La substituting for Hf at the 180° domain wall on (010) in ferroelectric orthorhombic (Pca2_1) HfO<sub>2</sub> (opposite tetragonal-mode signs in the two domains, no polar-layer offset (locally Pbca), q = -1, defect at nonpolar parent coordinates (0, 0, 0), 106 Å² of DW per defect) was studied in LDA on r2SCAN+rVV10 geometries (remark: not checked against measurements; uncorrected for its images' field, which can attract the wall), where its defect-to-DW binding energy (positive means attraction) equals 0.077 eV and its absolute domain-to-domain energy difference of the defect equals 0.000 eV. Within HSE06-D3(BJ)//r2SCAN+rVV10, the ligand transfer F* + AlCl(CH3)2 → Cl* + AlF(CH3)2, which hands Cl to a top La atom (originally bonded to 9 F) on LaF<sub>3</sub>(0001) facet (periodic surface cell, 1.33 nm² in area) (remark: not checked against measurements) is found to have an adsorption energy of the reactant in the initial state, negative when bound of -2.01 eV, a ΔE (separated reactants → separated products) of -0.45 eV, an energy of reaction from the isolated reactants to the adsorbed products, without desorption of -2.59 eV and an E<sub>des</sub>(product) of 2.15 eV. Within ωB97M-V//ωB97X-D3(BJ), the silylation channel of the gas-phase SiH(CH<sub>3</sub>)<sub>3</sub> + Si<sub>2</sub>H<sub>6</sub> reaction leading to CH<sub>3</sub>SiH(CH<sub>3</sub>)SiH<sub>3</sub> + SiH<sub>3</sub>CH<sub>3</sub> is found to have a κ<sub>Eck</sub> at 100 °C for the highest-lying TS of 1.1, a κ<sub>Eck</sub> at 200 °C for the highest-lying TS of 1.1, a κ<sub>Eck</sub> at 300 °C for the highest-lying TS of 1 and a κ<sub>Eck</sub> at 400 °C for the highest-lying TS of 1. Within r2SCAN+rVV10, one Cu atom on unsupported monolayer h-BN with a di-vacancy defect (relaxed adsorbed position, 70 atoms per periodic cell of the sheet) is found to have a HOMO energy referenced to vacuum at the atom-bearing face of -5.85 eV and a lowest unoccupied level relative to vacuum on the atom side of -4.94 eV. Within HISS, O-site vacancy in 1:5 In:Zn amorphous oxide (cation atomic ratio) (Δμ = 0 relative to ½O<sub>2</sub>, E<sub>F</sub> = CBM, sample 5 with 150 atoms) (remark: a learned potential made the glass; not checked against measurements; the highest saddle's energy is only estimated) is found to have a formation plus migration energy for long-range diffusion, from the lowest-energy site, charge state +2 of 4.71 eV. Within r2SCAN+rVV10, Zr adatom on free-standing single-layer 1H-MoS<sub>2</sub> containing three empty S columns about one ring (at the energy maximum along the penetration reaction coordinate) is found to have an energy penalty for distorting the sheet of 2.24 eV. A C atom (bonded to 3 H and Pt, and to 2 Mo of the surface) of intact adsorbed Pt(MeCp)Me3 on bare Mo(110) (coverage 0.89 per nm²) was studied in r2SCAN on r2SCAN+rVV10 geometries (remark: partly dissociated, with a bond stretched by over 18%), where its Bader effective charge of carbon in the ground state equals -0.40 e, its final-state partial charge on C from Bader analysis, including the charge of the core hole equals -1.17 e and its extra electrons in the adsorbate's Bader volumes with the core hole relative to the ground state (overestimate of charge transfer) equals 0.66. Dichlorodimethylsilane adsorbed on methylated amorphous SiO2 (a model of SiOCH), with 2.8 Si-CH3 and 1.4 OH per nm² (1.45 nm² cell, gas at 10 Pa) was studied in transition-state theory on rev-vdW-DF2//r2SCAN+rVV10 (remark: not checked against measurements; one patch of a glass that a learned potential made; the slab may have a lower form), where its log₁₀ of the equilibrium fractional surface coverage of the undissociated molecule at 250 °C, reactions excluded equals -7.7.